PBE+D3(BJ) run on beta-GaSe [P63/mmc], sheet, 3 layers finished: average nearest-neighbor distance = 2.461 Å, height difference Δz between the highest and lowest atoms = 20.87 Å, average layer-to-layer distance = 8.026 Å
PBE+D3(BJ) run on β-InSe [P63/mmc], neutral In vacancy, 32-atom cell, In-rich finished: energy of formation = 2.43 eV